| Formula | Symmetry | Method | Theoretical direct band gap [eV] | Median energy of optical transitions [eV] |
|---|---|---|---|---|
| CaZrPb2O6 | F-43m | hybrid DFT (HSE06) | 4.193 | 8.069 |